Simulation summary

YNbGa (P4/nmm), in the unit cell of YNbSi | HSE06 | calculated band gap: 0.00 eV
MgAcGeBr (R-3m), pressure: 0.5 GPa | LDA | calculated band gap: 0.80 eV
Pb7S3Se4 (R3m) | HSE06 | calculated band gap: 0.78 eV
BiSbV2O8 (P2) | HSE06 | calculated band gap: 3.61 eV
CdBe2Zn2Se5 (R3m) | TASK | calculated band gap: 2.92 eV
K3GeSe3 (C2/m), -2.4% (010) biaxial strain | AK13 | calculated band gap: 2.77 eV
Sr4SbTe2Cl (I4/mmm) | HSE06 | calculated band gap: 1.79 eV
CuZnGaSe3 (Cm) | HSE06 | calculated band gap: 1.20 eV